At the r2SCAN+rVV10 level, CaMg2Cl6·12H2O [R-3] shows a hole effective mass in the ab plane of 17 mₑ and a hole effective mass along c of 50 mₑ.

According to r²SCAN, Ba2Si3O8 [P2_1] has a bandgap pressure coefficient αP of 62.4 meV/GPa, a calculated dE_g/d ln V of -3.89 eV, a calculated change in the smallest direct energy gap per unit volumetric strain of -3.89 eV and a bulk modulus of 62.3 GPa.

At the r²SCAN level, LiBa2Al(CN2)4 [P2_12_12_1] shows an electron occupation of the 5p subshell per barium atom of 6.0, a barium 5p band centre (filled states only, valence band top at zero) of -11.21 eV, an electron occupation of the 3p subshell per aluminum atom of 0.9, an aluminum 3p band centre (filled states only, valence band top at zero) of -5.31 eV, an electron occupation of the 2p subshell per carbon atom of 1.9 and a carbon 2p band centre (filled states only, valence band top at zero) of -4.41 eV.

At the r²SCAN level, La3YIr8 [R3m] shows an enthalpy of formation of -0.79 eV atom⁻¹.

According to r²SCAN, V2Rh3In [P4/mmm] has an electron occupation of the 5p subshell per indium atom of 2.2 and a centre of gravity of the occupied In 5p states with respect to the Fermi energy of -4.19 eV.

According to r2SCAN+rVV10, RbAg2SbSe4 [I-42m] has a V/N of 28.6 Å^3/atom.

At the r²SCAN level, NaLi6BiO6 [R-3m] shows a convex hull distance ΔE_hull of 0.0 meV per atom, a cohesive energy of the solid of 3.93 eV atom⁻¹, a ρ of 4.22 g cm⁻³ and a formation energy with SOC of -1.765 eV atom⁻¹.

According to r2SCAN shifted to the HSE06 gap+SOC, Cs5I4Cl [Immm] has a long-wavelength refractive index of 1.68, an ε∞ of 2.83, a 589 nm refractive index of 1.72, a long-wavelength birefringence of 0.005, a refractive-index anisotropy at 589 nm of 0.006 and a constringence of 28.